When (NH4)2MnCl6 (space group I4/m) is calculated with HSE, the computed electronic band gap is 1.90 eV.
When Sm2B4O9 (space group P-1) is calculated with HSE (remark: 4f levels left out), the computed electronic band gap is 7.24 eV.